In the lab, Co (Fm-3m) shows a bulk modulus of 187 GPa (fcc). Calculations on Co in Fm-3m with optB86b-vdW yield a compression modulus of 228 GPa.
With DFT (PBEsol), we obtain for MoW$_{2}$HfO$_{8}$ in P2/m, No. 10 a compression modulus of 256 GPa.
With vdW-DF-cx, we obtain for rocksalt vanadium monocarbide in Fm$\bar{3}$m, No. 225 a compression modulus of 323 GPa.
Measurements on Ti (α (hcp), P63/mmc) find a bulk modulus of 105.1 GPa. Calculations on fcc titanium with DFT (r2SCAN) yield a compression modulus of 113 GPa.